First-principles data

L11 silver antimony telluride | r2SCAN+rVV10 | density: 7.24 g/cm³ | energy above competing phases: 11 meV/atom | cohesive energy: 2.84 eV/atom | states at Fermi level: 0.25 per eV per atom; vs measured: AgSbTe2 (Fm-3m): density = 7.12 g/cm³ (X-ray density)
La-Mg-Pd compound LaMgPd (P-62m, no. 189) | DFT-r2SCAN | density: 6.21 g/cm³ | energy above competing phases: -9 meV/atom | cohesive energy: 3.91 eV/atom | states at Fermi level: 0.72 per eV per atom
chalcopyrite zinc tin antimonide | r2SCAN+rVV10 | density: 5.71 g/cm³ | energy above competing phases: -47 meV/atom | cohesive energy: 2.74 eV/atom; vs measured: density = 5.752 g/cm³ (chalcopyrite, X-ray)
CaRu2P2 (I4/mmm) | DFT-PBEsol | density: 6.45 g/cm³ | states at Fermi level: 0.28 per eV per atom
lutetium technetium boride (LuTcB$_{2}$) (Pnma, no. 62) | DFT-r2SCAN | density: 10.14 g/cm³ | cohesive energy: 6.43 eV/atom | states at Fermi level: 0.097 per eV per atom
CuNa$_{5}$PoO$_{2}$ (P4/mmm, no. 123) | DFT-r2SCAN | density: 3.69 g/cm³ | energy above competing phases: -12 meV/atom | cohesive energy: 3.07 eV/atom
rubidium mercury selenide (Rb$_{6}$HgSe$_{4}$) (P6$_{3}$mc, no. 186) | r2SCAN+rVV10 | density: 4.23 g/cm³ | energy above competing phases: -34 meV/atom | cohesive energy: 2.68 eV/atom; vs measured: density = 4.192 g/cm³ (hexagonal, X-ray density, X-ray diffraction)
Cs$_{3}$Sb$_{2}$Br$_{9}$ (cesium antimony bromide) (P-3m1, no. 164) | r2SCAN+rVV10 | density: 4.41 g/cm³ | energy above competing phases: -34 meV/atom | cohesive energy: 2.87 eV/atom